DFT results

According to r²SCAN+rVV10, the etch step *RuO3 + *Cl → RuO3Cl(g) (the Ru is an adatom, and takes Cl from the terrace) on Ru(0001) with 4.0 Cl per nm² on its terrace (1.01 nm² cell) (remark: not checked against measurements; a higher saddle may lie on the way; a lower path may exist; the open-shell product is less sure) has an overall barrier (largest rise from any state to a later one, desorption included) of 6.61 eV.

At the r2SCAN level, a Ga atom (bonded to 5 O; 3.49 Å from the defect) at interstitial H (charge -1; as H on metal; nearest metals Ga at 1.6 Å, Zn at 1.9 Å, Ga at 2.5 Å, Zn at 3.2 Å and Zn at 3.5 Å) in amorphous In-Ga-Zn oxide (In:Ga:Zn = 1:3:6) (remark: such values missed their lab check; a learned potential made the glass; usually not the lowest form at this charge; the sign means little, as η is near 1) shows a quadrupole coupling C_Q of ⁷¹Ga of -12.6 MHz and a field-gradient asymmetry η of 0.94.

At the rev-vdW-DF2 level, the SiF3I* ⟶ SiF3* + I* dissociation on the mixed Ru/Si-terminated (110) facet of RuSi (CsCl type) (remark: this method missed its lab check) shows an activation barrier from the adsorbed reactant of 0.27 eV and an energy of the transition state relative to the gas-phase reactant of -0.25 eV.

According to r²SCAN+rVV10, polar o-ZrO2 with 6.25% of the cations replaced by Zn and 3.12% of the O sites left vacant as compensation (at zero stress, single quasirandom Zr30Zn2O62 supercell without domain walls, tensor axes: 1 long axis, 3 along P (P = 0 in fluorite)) (remark: not checked against measurements) has a piezoelectric constant e33 of -1.02 C/m², a piezoelectric constant e31 of -0.76 C/m², a piezoelectric constant e32 of -1.52 C/m², a piezoelectric constant e15 of 0.00 C/m² and a piezoelectric constant e24 of 0.84 C/m².

According to r2SCAN, a Ga atom (bonded to 5 O; 2.60 Å from the defect) at an O vacancy holding two H (charge +2; as one H on metal and a hydroxyl; the missing O was bonded to 3 In and 1 Zn; nearest metals Zn at 1.7 Å, In at 2.2 Å, In at 2.3 Å, In at 2.5 Å and Zn at 3.0 Å) in amorphous InGaZnO4 (remark: not checked against measurements; a learned potential made the glass; without the cell's charged background, about 0.2 eV higher per unit of positive charge; with the core hole its sign may differ) has an initial-state Ga 1s binding-energy shift (relative to its element's mean in the defect-free film) of -0.31 eV and an initial-state Ga 1s binding-energy shift (relative to the same atom without the defect) of 0.23 eV.

At the transition-state theory on HSE06-D3(BJ)//r²SCAN+rVV10 level, the reaction O-H* + HfCp(NMe2)3 → O-Hf(C5H5)(NMe2)2* + HNMe2 (HfCp(NMe2)3 = (cyclopentadienyl)tris(dimethylamido)hafnium) at a full inhibitor layer of isopropanol (bound by iPrOH + OH* → C3H7O* + H2O; 5.0 per nm²) on non-crystalline HfO2 with 6.7 surface OH groups per square nanometer (A = 1.19 nm², P = 10 Pa) (remark: not checked against measurements; a surface atom is drawn up, over an unknown barrier; from a constrained structure, not a true saddle; one patch of a glass that a learned potential made; with estimated vibrations) shows a log10 of the rate constant of the reaction from the adsorbed state in s⁻¹ (250 °C) of -55.2.

According to r2SCAN, a Zn atom (bonded to 4 O; 3.53 Å from the defect) at interstitial H (charge +1; as a hydroxyl; nearest metals In at 2.3 Å, Zn at 2.5 Å, In at 2.6 Å, Zn at 3.0 Å and In at 3.1 Å) in amorphous 2:1:3 indium-gallium-zinc oxide (remark: not checked against measurements; a learned potential made the glass; without the cell's charged background, about 0.2 eV higher per unit of positive charge; with the core hole its sign may differ) has an initial-state Zn 1s binding-energy shift (relative to its element's mean in the defect-free film) of -0.20 eV and an initial-state Zn 1s binding-energy shift (relative to the same atom without the defect) of 0.06 eV.

According to rev-vdW-DF2//r²SCAN+rVV10, a neutral S atom on Si's site in (2×1) phase of Cl-covered Si(001) (2.36 nm² slab cell) (remark: r2SCAN+rVV10 missed its lab check; the dopant has lost some of that site's bonds) has a segregation energy from the ninth atomic layer to the second atomic layer (negative if favourable) of -0.19 eV.

According to PBE0-D3(BJ)//ωB97X-D3(BJ), gaseous SnMe (name: methyltin) (remark: not checked against measurements) has a vertical ionization energy of 6.80 eV, an adiabatic ionization energy of 6.78 eV, a vertical electron affinity of 0.89 eV, an adiabatic electron affinity of 0.94 eV and an anion vertical detachment energy of 0.96 eV.

According to r2SCAN, a missing carbon atom in 4H-SiC (4H polytype, 0 charge state, C site with 4 Si neighbors at 1.89 Å) (remark: such values missed their lab check) has an initial-state C 1s binding-energy shift from the perfect crystal (one atom 2.9 Å from the defect's centre) of 0.43 eV, an initial-state C 1s binding-energy shift from the perfect crystal (mean over 3 atoms 3.0 Å from the defect's centre) of 0.44 eV, an initial-state C 1s binding-energy shift from the perfect crystal (mean over 5 atoms 3.1 Å from the defect's centre, the lower in value of 2 sorts there) of -0.06 eV and an initial-state C 1s binding-energy shift from the perfect crystal (mean over 3 atoms 3.1 Å from the defect's centre, the higher in value of 2 sorts there) of -0.01 eV.

At the HSE06 level, a Si atom (bonded to 4 Si at 2.33 to 2.35 Å; 2.9 Å into the Si0.75Ge0.25 from the interface) in a stack of SiO2 on Si0.75Ge0.25(110) strained to Si (remark: one small model of the interface) shows an intrinsic-atomic-orbital (IAO) charge of Si (ground state) of -0.06 e.

According to PBEsol, a single Ir adatom on Rh(111) under 1.5% of biaxial tension (remark: not checked against measurements; functionals disagree on its spin) has a hopping diffusion barrier in the easiest direction of 0.320 eV.

At the optB88-vdW//r²SCAN+rVV10 level, the reaction [C2H3O2]* + MoOF4 → F* + [C2H3O2]MoOF3* at a full inhibitor layer of acetic acid (bound by AcOH → C2H3O2* + ½ H2; 5.6 per nm²) on bare TiN(100) (1.78 nm² cell) (remark: not checked against measurements) shows a transition-state energy (relative to the separated reactants) of -0.61 eV and a reaction energy (from the separated reactants to the adsorbed products) of -1.16 eV.

At the PBEsol level, brittle cleavage along a (0001) sheet of V solutes occupying Co lattice sites in Co [P6_3/mmc] (Γ_V = 4.78 nm⁻² (1 per 4 primitive 2D cells), cell charge q = 0, cleaved between atomic planes spaced by 1.98 Å) shows a traction (at a rigid opening of 0.25 Å) of 28.4 GPa, a traction (at a rigid opening of 0.45 Å) of 35.8 GPa, a traction (at a rigid opening of 0.55 Å) of 36.5 GPa, a traction (at a rigid opening of 0.65 Å) of 36.0 GPa, a traction (at a rigid opening of 0.9 Å) of 31.5 GPa and a traction (at a rigid opening of 1.4 Å) of 19.4 GPa.

According to RPA+rSE@PBEsol//r²SCAN+rVV10, H2O adsorbed on fluorinated anatase TiO2(101), with 5.2 terminal F and 5.2 bridging F per nm² (coverage 0.86 per nm², intact) (remark: not checked against measurements) has an adsorption energy (negative if bound) of -0.42 eV.

According to HSE06, an O vacancy with added F near the interface of Al2O3 on As-terminated In0.5Ga0.5As(001) (1.0 Å into the amorphous Al2O3 from interface 1, the upper As-terminated (001) face of In0.5Ga0.5As against Al2O3) (remark: one site in one model; includes a wider rearrangement of the stack; not checked against measurements) has a binding energy (positive if bound) relative to interstitial F 4.9 Å into the amorphous Al2O3 (Fermi level at the VBM of In0.5Ga0.5As) of 0.94 eV, a binding energy (positive if bound) relative to interstitial F 4.9 Å into the amorphous Al2O3 (Fermi level at mid-gap of In0.5Ga0.5As) of 0.42 eV and a binding energy (positive if bound) relative to interstitial F 4.9 Å into the amorphous Al2O3 (Fermi level at the CBM of In0.5Ga0.5As) of -0.10 eV.